Simulation summary

r2SCAN predicts that Hf2Pd2AlSb (I-42d) has an electron density of states mass of 0.71 m_e, an effective density of conduction states at 300 K of 1.5e+19 per cm³, a distance to the next conduction band of 0.00 eV, a hole mass of 0.90 m_e, a hole density of states mass of 4.1 m_e and an effective density of valence states at 300 K of 2.1e+20 per cm³.
r2SCAN gives K2ZnSnF6 (R-3) an electron density of states mass of 0.95 m_e, an effective density of conduction states at 300 K of 2.3e+19 per cm³, a distance to the next conduction band of 1.76 eV, a hole mass of 1.3 m_e, a hole density of states mass of 4.0 m_e and an effective density of valence states at 300 K of 2e+20 per cm³.